orthorhombic ZnGeN2 (010) surface [Pna2_1, No. 33], film thickness 9.6 Å
functional: HSE06@PBE
ionisation energy: 6.97 eV

CrPSe4 [C2/m, No. 12], freestanding sheet, 1-layer slab
functional: rev-vdW-DF2
ionisation energy: 5.38 eV

LiAsSe2 (010) surface [Cc, No. 9], film thickness 13.5 Å
functional: PBEsol
ionisation energy: 5.22 eV

In4P2AsSb (010) surface [Cm, No. 8], film thickness 4.3 Å
functional: PBEsol
ionisation energy: 5.16 eV

BiInSe3 [R3m], sheet, 3 layers
functional: HSE06@PBE
remark: doubtful
ionisation energy: 6.12 eV

GaAs, (110) film, about 10 Å thick
functional: PBEsol
ionisation energy: 4.96 eV

tetragonal HfO2 (100) surface, film thickness 10.8 Å
functional: LDA
ionisation energy: 6.20 eV

monoclinic InGaO3 [C2/m], (100) surface, 6.5 Å film
functional: PBEsol+D3(BJ)
ionisation energy: 6.74 eV

Zn4Se2TeS (100) surface [I-42m, No. 121], film thickness 14.2 Å
functional: PBEsol
ionisation energy: 4.77 eV

ZrS3 (zirconium sulfide), freestanding sheet
functional: vdW-DF2
ionisation energy: 6.25 eV

hexagonal La2O2S (11-20) surface [P-3m1, No. 164], film thickness 8.1 Å
functional: PBE
ionisation energy: 4.22 eV

In3Al2GaSe3Te3, freestanding sheet
functional: PBEsol
remark: doubtful
ionisation energy: 4.88 eV